DFT results

Task: estimate the r2SCAN meta-GGA result for PuCoSn (P-62m, No. 189).
Answer: density of electronic states at ε_F 1.18 per eV per atom

Q: What does HSE06 hybrid DFT give for Sn3AsS6 (P21/m)?
A: The theoretical energy gap including spin-orbit interaction is 0.00 eV.